Q: What does anisotropic Eliashberg theory in r2SCAN give for Sc2ZrCo [Pnma]?
A: The superconducting temperature by anisotropic Eliashberg theory in r2SCAN, with any correction for spin-orbit coupling is 5.0 K.

Task: estimate the hybrid DFT (HSE06) result for KHoW2O8 [C2/c] (remark: 4f levels left out).
Answer: calculated least direct gap 5.25 eV and calculated band gap with spin-orbit coupling 5.16 eV